Computed values

Crystal  Space group  Case  Theory  Remark  Result
fluorinated monoclinic HfO<sub>2</sub>(-111) surface (18.3 F/nm²)  -  surface Hf atom (bonded to 5 F and 2 O, and to Cl of the adsorbate; 1.0 Å below the adsorbate-free surface's top heavy atom) beside intact adsorbed TaCl5, coverage 0.76 per nm²  r²SCAN ΔSCF on r²SCAN+rVV10 geometries  its lab check passed, but had no case like this; the surface is metastable, as it has a lower form; partly dissociated, with a bond stretched by over 18%; a bond of the surface opens; less sure, as electrons probably drifted into a level that the hole pulls down; less sure for a transition metal in a compound  ΔBE(Hf 4f7/2) vs. the substrate peak 1.93 eV; core-hole screening contribution to the Hf 4f7/2 BE shift relative to the substrate signal 0.26 eV
the aqueous cleavage of the Si-O bond of Si(OH)3-OB(OH)3⁻ (a cluster model of borosilicate glass) by HF with HCl  -  3 further explicit waters, etchant at 1 mol/L, its parts already together, associative path  ωB97M-V/SMD//B3LYP-D4  this method missed its lab check  electronic energy change on forming the reactant complex from the isolated reactants -100.2 kJ mol⁻¹; E<sub>el</sub>(TS1, Si-F formation) − E<sub>el</sub>(separated reactants) -68.1 kJ mol⁻¹; E<sub>el</sub>(INT1, adduct) − E<sub>el</sub>(separated reactants) -92.9 kJ mol⁻¹; electronic energy of TS2 (H transfer) relative to the separated reactants -92.9 kJ mol⁻¹; electronic energy of the second intermediate (adduct) relative to the isolated reactants -105.1 kJ mol⁻¹; E<sub>elec</sub>(TS3, H transfer) − ΣE_elec(isolated reactants) -72.1 kJ mol⁻¹
diffusion of the B interstitial or interstitialcy in bulk diamond-cubic Si  -  charge +1  r2SCAN  not checked against measurements; no finite-size charge correction  migration activation energy 0.74 eV
HF attack in water that cleaves the Si–N bond at the Si(OH)-NH corner of a Si<sub>4</sub>(NH)<sub>6</sub> cage (a model of silicon nitride with the other corners H-capped)  -  3 further explicit waters, etchant at 1 mol/L, an alternative to the lowest path found, associative path  r²SCAN-D4/SMD//B3LYP-D4  this method missed its lab check; ωB97M-V's Si-N barriers are far below those from measured etch rates  Gibbs free energy barrier at 25 °C (largest rise from the reactants or any preceding minimum) 27.2 kJ mol⁻¹
third TS in the aqueous-phase acid hydrolysis of the Si-Ge bond of Si(OH)<sub>3</sub>-GeH<sub>3</sub> (a cluster model of SiGe) with H<sub>3</sub>O⁺  -  3 further explicit waters, etchant at 1 mol/L, associative path; at this point: 3 H transfers  ωB97M-V/SMD//B3LYP-D4  -  intrinsic atomic orbital partial charge on the central silicon atom 1.98 e; IAO charge on the leaving Ge -0.16 e
a-In–Ga–Zn–O with cation ratio In:Ga:Zn = 1:1:4  -  Ga atom (bonded to 4 O; 3.44 Å from the defect) at interstitial H (charge -1; as H on metal; nearest metals In at 1.8 Å, In at 2.1 Å, Zn at 2.2 Å, Zn at 2.4 Å and Zn at 3.2 Å)  r2SCAN  not checked against measurements; a learned potential made the glass; usually not the lowest form at this charge; without the cell's charged background, about 0.2 eV higher per unit of positive charge; with the core hole its sign may differ  initial-state gallium 1s core-electron binding energy minus its mean value in the film without defects -0.31 eV; defect-induced initial-state shift in the Ga 1s binding energy of the same atom 0.01 eV
adsorbate-free Au(111) surface  -  ordered monolayer of the thiol C6H5F9S (R-SH → RS* + ½ H2, R = 1H,1H,2H,2H-perfluorohexyl), 2.75 molecules per nm², 1 per cell  BEEF-vdW on rev-vdW-DF2 geometries  not checked against measurements; without the herringbone reconstruction  substrate work function before coating 5.37 eV
CH<sub>3</sub>CH<sub>2</sub>CH<sub>2</sub>CH<sub>2</sub> on Al/Cu-terminated η2-CuAl(001) (axis setting b < c < a)  -  -  rev-vdW-DF2  this method missed its lab check  ΔE<sub>f</sub> [CH<sub>4</sub>(g)/H<sub>2</sub>(g) reference] 1.74 eV
indium zinc oxide (amorphous, 2 In per 1 Zn)  -  In atom (bonded to 5 O; to 4 O without the defect; 3.74 Å from the defect) at an O vacancy with one H 3.3 Å away (charge -1; as H on metal; the missing O was bonded to 3 In and 1 Zn; the metals nearest to the vacant site are In at 1.8 Å, In at 1.9 Å, In at 2.0 Å, In at 3.4 Å and In at 3.5 Å)  r2SCAN  such values missed their lab check, which had only other elements; a learned potential made the glass; metals trap two of the electrons, and in HSE06 such forms are almost never as stable as charge +1  ¹¹⁵In NMR quadrupolar coupling parameter C_Q 251 MHz; quadrupolar asymmetry parameter η<sub>Q</sub> 0.36
bare Mo(110)  -  band of the symmetric Mo-C stretch of C bonded to three Mo, O and Ru (mixed with the antisymmetric Ru-C stretch of C bonded to three Mo, O and Ru; the lower in wavenumber of 2 such; one mode per cell) at the reacting site after the step Ru(dmbd)(CO)3 → Ru(dmbd)(CO)2* + CO* (dmbd = 2,3-dimethylbutadiene), 1.1 nm² cell  PBEsol  such values missed their lab check in r2SCAN+rVV10; the product may have lower forms  harmonic wavenumber 551 cm^-1
monoclinic ZrO<sub>2</sub>  P2<sub>1</sub>/c, #14  complex of Al incorporated on the Zr sublattice and Al incorporated on the Zr sublattice, charge -2, atom: O with 1 Al at 1.92 Å and 2 Zr at 2.13 to 2.16 Å, 1.9 Å from the defect  r²SCAN ΔSCF  such values missed their lab check  ΔE<sub>B</sub>(O 1s) relative to the same site in the perfect lattice -0.88 eV; O 1s BE shift referenced to the mean over O sites in the pristine host -0.65 eV; initial-state O 1s binding-energy shift with respect to the corresponding site in the pristine crystal -0.96 eV; ΔE<sub>B</sub>(O 1s) due to final-state effects (vs. the same site in the pristine host) 0.08 eV
elementary step CH<sub>3</sub>N(CH<sub>3</sub>)CH<sub>2</sub>CH<sub>2</sub>NCH* + * → CH<sub>3</sub>N(CH<sub>3</sub>)CH<sub>2</sub>CH<sub>2</sub>N* + CH* on Al-terminated Ni<sub>2</sub>Al<sub>3</sub>(10-11)  -  -  r²SCAN+rVV10//rev-vdW-DF2  the same calculation in rev-vdW-DF2 missed its lab check  activation energy (E<sub>a</sub>) relative to the adsorbed reactant state 1.37 eV
Mo(PF<sub>3</sub>)<sub>6</sub>* → Mo(PF<sub>3</sub>)<sub>5</sub>* + PF<sub>3</sub>* step on Si-terminated tetragonal-phase MoSi<sub>2</sub>(112) at a CH<sub>3</sub> pre-coverage of 3.6 nm⁻²  -  1.65 nm² cell  RPBE//rev-vdW-DF2  the barrier may be too high, as the path starts above the reactants' lowest state; only an estimate, as no saddle converged; the reactant is unbound in this method, so this means little  activation energy (E<sub>a</sub>) relative to the adsorbed reactant state 2.05 eV
reaction Co(tmeda)Cl2(g) + 3 Al(C2H5)3(g) → CoAl(s) + 2 AlCl(g) + 11 C2H4(g) + 2 HCN(g) + 15/2 H2(g)  -  tmeda: tetramethylethylenediamine  optB88-vdW//rev-vdW-DF2  this method missed its lab check, putting depositions too far uphill  E<sub>elec</sub>(products) − E<sub>elec</sub>(reactants) 13.42 eV; reaction free energy at 200 °C with each gas at 1 bar -1.05 eV; reaction free energy at 300 °C with each gas at 1 bar -3.56 eV; reaction free energy at 400 °C with each gas at 1 bar -6.07 eV
polar orthorhombic ZrO<sub>2</sub> (space group Pca2_1) with 6.25% of the cations replaced by Nb and 3.12% of the anions replaced by N  -  stress-free, one quasi-random Zr30Nb2O62N2 cell, uniform polarization reversal with oxygen crossing the cation planes, through Pbcm  r²SCAN+rVV10  not checked against measurements  switching barrier E<sub>b</sub> 126.9 meV per formula unit; energy of the polarization-reversed state with respect to the starting state, for a fixed dopant arrangement 8.2 meV per formula unit; switched charge density along c divided by two (P<sub>s</sub>) 66.2 μC cm⁻²
t-ZrO<sub>2</sub>:Ga (P42/nmc) with 6.25% Ga on the cation sublattice and 1.56% charge-compensating V_O on the O sublattice  -  clamped to the polar phase's (001) plane at -1% biaxial strain, in its own lowest orientation, one quasi-random Zr30Ga2O63 cell  r²SCAN+rVV10  this method missed its lab check  ΔE vs. polar Pca21 film -6.1 meV per formula unit
beta-Ga<sub>2</sub>O<sub>3</sub>  -  complex of Al incorporated on the Ga sublattice and Ca incorporated on the Ga sublattice, charge 0, spin 1/2, on the Ga site with 6 O at a mean 2.00 Å and the Ga site with 6 O at a mean 2.00 Å, about C1 symmetry, nucleus: Al with 6 O at 1.88 to 1.96 Å, part of the defect, 1.96 Å from the atom with the most spin  PBEsol on HSE06 geometries  the isotropic part lacks core polarization  ²⁷Al Fermi contact coupling A<sub>iso</sub> -12.4 MHz; axial part b of the aluminum-27 hyperfine interaction (A∥ = A<sub>iso</sub> + 2b) 0.66 MHz
amorphous Ga-Zn oxide (Ga:Zn = 2:1)  -  Ga atom (neighbours O at 1.84, 1.87, 1.89 and 1.89 Å; nearest metal Ga at 3.14 Å; 2.99 Å from the defect) at an O vacancy holding one H (charge 0; as H on metal; the missing O was bonded to 2 Ga and 1 Zn; nearest metals Ga at 1.6 Å, Zn at 1.8 Å, Ga at 3.0 Å, Zn at 3.3 Å and Ga at 3.4 Å)  r2SCAN  a learned potential made the glass; this form is never the stable one in HSE06  atomic s spin population ρ<sub>s</sub> in the PAW sphere 0.005 electrons; p-projected spin density integrated over the atomic PAW sphere 0.005 electrons; d contribution to the atomic spin moment inside the PAW sphere 0.002 electrons
B3-type ZnO with cation-site occupancies of 25% Li and 25% Al  -  stress-free, one quasi-random Zn24Li12Al12O48 cell  PBEsol  not checked against measurements  relative energy with respect to the wurtzite phase 8.3 meV per formula unit
amorphous In-Ga-Zn oxide (In:Ga:Zn = 3:2:1)  -  Ga atom (bonded to 5 O; 3.21 Å from the defect) at an O vacancy holding two H (charge +2; as one H on metal and a hydroxyl; the missing O was bonded to 2 In, 1 Ga and 1 Zn; nearest metals Zn at 1.8 Å, Ga at 1.9 Å, In at 2.8 Å, In at 2.8 Å and In at 3.2 Å)  r2SCAN  not checked against measurements; a learned potential made the glass; without the cell's charged background, about 0.2 eV higher per unit of positive charge; with the core hole its sign may differ  initial-state gallium 1s core-electron binding energy minus its mean value in the film without defects 0.20 eV; defect-induced initial-state shift in the Ga 1s binding energy of the same atom 0.19 eV
tetragonal ZnMgSe<sub>2</sub>  P-4m2, #115  Cu incorporated on the Mg sublattice, an ordered alloy  r²SCAN+rVV10  -  net atomic charge of Cu from Bader analysis, defect charge state +1 0.60 e; net atomic charge of Cu from Bader analysis, defect charge state 0 0.58 e; net atomic charge of Cu from Bader analysis, defect charge state -1 0.40 e
a-In–Ga–Zn–O with cation ratio In:Ga:Zn = 2:1:2  -  O atom (neighbours Zn at 1.86 Å (which has 4 O), Zn at 1.95 Å (4 O), In at 2.02 Å (5 O); 2.81 Å from the defect) at an O vacancy holding one H (charge -1; as H on metal; the missing O was bonded to 1 Ga and 3 Zn; nearest metals Zn at 1.7 Å, Ga at 2.1 Å, Zn at 2.5 Å, Zn at 2.8 Å and In at 2.8 Å)  r2SCAN  such values missed their lab check; a learned potential made the glass; it may ionize in a larger cell; metals trap two of the electrons, and in HSE06 such forms are almost never as stable as charge +1; the sign means little, as η is near 1  oxygen-17 quadrupolar coupling C_Q 3.43 MHz; quadrupolar asymmetry parameter η<sub>Q</sub> 0.92
zeta-Nb<sub>2</sub>O<sub>5</sub>  -  Ar interstitial, in the growth that favours it most, with chemical potentials relative to the elements of 0 eV for Ar  r²SCAN with HSE06 band edges  a lower state may be missing; the defect may not keep this charge in a larger cell; not checked against measurements  E<sub>form</sub> at the VBM (q = -1) 8.91 eV; E<sub>form</sub> at the VBM (q = -2) 13.14 eV
Co(tmeda)Cl adsorbed on Co/Si-terminated CoSi2(110)  -  tmeda: tetramethylethylenediamine  rev-vdW-DF2  some starts fell apart, so it may be short-lived  total net Bader charge summed over the adsorbate atoms -0.09 e; adsorption-induced work function shift Δφ for a surface area of 1.62 nm² per adsorbate -1.23 eV; ω<sub>max</sub> of the adsorbate (harmonic) 3066 cm^-1
Ni(CH<sub>2</sub>CHCH<sub>2</sub>)<sub>2</sub> adsorbed on the Si-terminated NiSi<sub>2</sub>(111) surface pre-covered by 5.2 I nm⁻²  -  1.15 nm² cell  rev-vdW-DF2  -  minimum adsorbate–surface Ni–Si distance 2.28 Å; nearest-neighbour distance from adsorbate Ni to surface Ni 2.72 Å; minimum adsorbate–surface C–Si distance 1.91 Å; longest Ni–C bond in the adsorbed species 2.19 Å; maximum C-C bond length within the adsorbate 1.50 Å
wurtzite ZnO  P6<sub>3</sub>mc, #186  Pt incorporated on the Zn sublattice, charge -1, 1 unpaired electron, Pt relaxed off the site, no free-carrier scattering, 1e20 defects/cm³, averaged over directions  PBEsol (partly with r²SCAN force constants) + T-matrix and Boltzmann transport  the same calculation in r2SCAN missed its lab check on dopants that give free carriers; leaves out scattering by the defect's spin or reorientation  LTC at 300 K with the defect modelled solely by its mass difference ΔM 29.6 W/m-K
bare Cu(100)  -  one impact of a neutral 25 eV Ar atom, incident along the normal, aimed at a point 0.1 Å from the highest Cu atom, on a line that passes 0.10 Å from Cu at the top and 1.69 Å from Cu 1.8 Å below the top, slab at 0 K, at the moment of the greatest force on the projectile  r2SCAN  not checked against measurements; one trajectory, not a mean  potential energy relative to the slab at rest and the projectile at infinity 16.02 eV
activated complex through which SiH<sub>3</sub>N(CH<sub>3</sub>)<sub>2</sub> and BBr<sub>3</sub> exchange ligands in the gas phase to form SiH<sub>2</sub>BrN(CH<sub>3</sub>)<sub>2</sub> and BHBr<sub>2</sub>  -  singlet path  ωB97X-D3(BJ)  -  B-H distance (forming bond) 1.24 Å; MBO of the forming B–H bond 0.69
reaction Rh(CH2CHCHCH2)(Cp)* → Rh(Cp)* + CH2CHCHCH2* on Rh(111) precovered with 12.7 H per nm²  -  1.57 nm² cell  harmonic transition-state theory on RPBE//rev-vdW-DF2  an adsorbate's ring lies on the surface, and has nearly left its metal; an adsorbed state may be short-lived; no saddle was found on the path; may be too fast, as any rise to the separated fragments isn't counted; the reactant is unbound in this method, so this means little  log10(k<sub>f</sub>/s⁻¹) at 200 °C 3.9; log10(k<sub>f</sub>/s⁻¹) at 300 °C 6.2; log10(k<sub>f</sub>/s⁻¹) at 400 °C 7.8
amorphous InGaZnO4 with 6.9 OH per nm²  -  band of the O-H stretch of hydrogen-bonded OH bonded to Hf and In (one mode per cell) at the reacting site before the step O-H* + O-HfCl3* → (O)2HfCl2* + HCl (earlier: HfCl4 binds at O-H and loses Cl as HCl), 1.2 nm² cell  rev-vdW-DF2  such values missed their lab check in r2SCAN+rVV10; one small patch, and a learned potential made the glass  harmonic wavenumber 2900 cm^-1
indium zinc oxide (amorphous, 1 In per 5 Zn)  -  In atom (neighbours O at 2.07, 2.17, 2.23, 2.41 and 2.45 Å; H at 1.78 Å; nearest metal Zn at 2.98 Å; 1.78 Å from the defect) at interstitial H (charge -1; as H on metal; nearest metals In at 1.8 Å, Zn at 2.7 Å, In at 2.8 Å, Zn at 2.9 Å and Zn at 2.9 Å)  HSE06 on r²SCAN geometries  such values missed their lab check, which had only other elements; a learned potential made the glass; usually not the lowest form at this charge; includes a lasting rearrangement of the glass  ¹¹⁵In NMR quadrupolar coupling parameter C_Q -451 MHz; quadrupolar asymmetry parameter η<sub>Q</sub> 0.29
the reaction WO2* → WO* + O* on Si-terminated tetragonal WSi2(112) precovered with 16.9 Si per nm²  -  1.24 nm² cell  harmonic transition-state theory on optB88-vdW//rev-vdW-DF2  the same calculation in rev-vdW-DF2 missed its lab check on clean surfaces' barriers; the surface itself rearranges; the layer rearranges into a lower form than its reference; the layer has a lower arrangement that the search missed  log10(k<sub>rev</sub>/s⁻¹) at 300 °C, per site at unit coverages 3.4